First-principles data

With r2SCAN, we obtain for ordered Rb0.5Na0.5BiO2 (C2) a total magnetic moment per atom of 0.0 Bohr magnetons per atom. Calculations on NaSrFeF6 (P212121) (element: Na) with r2SCAN yield an energy above the convex hull with all sodium removed of 8 meV atom⁻¹.